| crystal | symmetry | case | lab value | method | result |
|---|---|---|---|---|---|
| hexagonal As1 Ga1 | P6$_{3}$mc, no. 186 | on the lattice of InAs | unstrained As1 Ga1 (F-43m): Poisson's ratio = 0.24, longitudinal speed of sound = 5.24 km/s, transverse speed of sound = 3.35 km/s (300 K), Debye temperature = 360 K (effective value at 300 K) | r2SCAN meta-GGA | single-crystal elastic constant C44 29.28 GPa; Hill-averaged Poisson ratio 0.027; longitudinal sound velocity v$_{l}$ (polycrystalline) 3.831 km s⁻¹; polycrystalline transverse sound velocity 2.670 km s⁻¹; Debye temperature from elastic constants 282.8 K |
| Na2CaNI | P4/mmm | - | - | PET-OMat-S (machine-learned potential) | single-crystal elastic constant C44 28.13 GPa; Hill-averaged Poisson ratio 0.192; longitudinal sound velocity v$_{l}$ (polycrystalline) 4.503 km s⁻¹; polycrystalline transverse sound velocity 2.781 km s⁻¹; Debye temperature from elastic constants 319.4 K |
| LaInAs | I41md | - | - | PET-OMat-S (machine-learned potential) | single-crystal elastic constant C44 15.65 GPa |
| cubic Mg1 Ru2 | Fd-3m, no. 227 | - | - | DFT (PBEsol) | single-crystal elastic constant C44 64.71 GPa; maximum local spin moment 0.420 μB; Hill-averaged Poisson ratio 0.414 |
| tetragonal C2 Ta1 V1 | P4/mmm, no. 123 | - | - | MACE-MPA-0 (machine-learned potential) | single-crystal elastic constant C44 149.5 GPa; Hill-averaged Poisson ratio 0.258; longitudinal sound velocity v$_{l}$ (polycrystalline) 7.507 km s⁻¹; polycrystalline transverse sound velocity 4.285 km s⁻¹; Debye temperature from elastic constants 653.8 K |
| hexagonal Ge1 In2 O6 Zn1 | P-6m2, no. 187 | - | - | MACE-MPA-0 (machine-learned potential) | single-crystal elastic constant C44 56.52 GPa |
| rhombohedral Ni3 Ru1 Si8 | R-3m, no. 166 | - | - | MACE-MPA-0 (machine-learned potential) | single-crystal elastic constant C44 40.26 GPa; Hill-averaged Poisson ratio 0.395; longitudinal sound velocity v$_{l}$ (polycrystalline) 6.408 km s⁻¹; polycrystalline transverse sound velocity 2.670 km s⁻¹; Debye temperature from elastic constants 374.2 K |
| hexagonal N5 Ta4 W1 | P-6m2, no. 187 | - | - | PET-OMat-S (machine-learned potential) | single-crystal elastic constant C44 169.7 GPa; Hill-averaged Poisson ratio 0.252; longitudinal sound velocity v$_{l}$ (polycrystalline) 6.408 km s⁻¹; polycrystalline transverse sound velocity 3.690 km s⁻¹; Debye temperature from elastic constants 551.0 K |
| trigonal Cu1 O2 Zn1 | P3m1, no. 156 | - | - | SevenNet-l3i5 (machine-learned potential) | single-crystal elastic constant C44 4.16 GPa; Hill-averaged Poisson ratio 0.458 |
| rhombohedral C4 Hf1 Nb1 Ta2 | R3m, no. 160 | - | - | PET-MAD-S 1.6 (machine-learned potential) | single-crystal elastic constant C44 202.7 GPa; Hill-averaged Poisson ratio 0.244; longitudinal sound velocity v$_{l}$ (polycrystalline) 6.077 km s⁻¹; polycrystalline transverse sound velocity 3.536 km s⁻¹; Debye temperature from elastic constants 518.2 K |
| tetragonal Co1 Cu3 Ti2 W2 | I4mm, no. 107 | - | - | MACE-MPA-0 (machine-learned potential) | single-crystal elastic constant C44 71.60 GPa |
| hexagonal Ga2 P2 Sr1 | P6$_{3}$/mmc, no. 194 | on the lattice of CaGa2P2 | - | PET-OMAD-S (machine-learned potential) | single-crystal elastic constant C44 51.70 GPa; Hill-averaged Poisson ratio 0.245; longitudinal sound velocity v$_{l}$ (polycrystalline) 5.580 km s⁻¹; polycrystalline transverse sound velocity 3.241 km s⁻¹; Debye temperature from elastic constants 391.0 K |
| tetragonal Co1 Pt1 Ru2 Si8 | P4mm, no. 99 | - | - | MACE-MPA-0 (machine-learned potential) | single-crystal elastic constant C44 61.00 GPa |
| tetragonal Mn1 Na2 Ni1 O4 | I-4m2, no. 119 | - | - | PET-OMat-S (machine-learned potential) | single-crystal elastic constant C44 53.93 GPa |
| hexagonal Ga1 P1 | P6$_{3}$/mmc, no. 194 | at 1.5 GPa | Ga1 P1 (F-43m) at ambient pressure: Poisson's ratio = 0.31 (single crystal) | GFN1-xTB (tight binding) | single-crystal elastic constant C44 3.29 GPa; Hill-averaged Poisson ratio 0.325 |
| cubic Hf1 S2 | Fd-3m, no. 227 | - | - | DFT (PBEsol) | single-crystal elastic constant C44 39.64 GPa; Hill-averaged Poisson ratio 0.222; longitudinal sound velocity v$_{l}$ (polycrystalline) 3.800 km s⁻¹; polycrystalline transverse sound velocity 2.272 km s⁻¹; Debye temperature from elastic constants 267.0 K |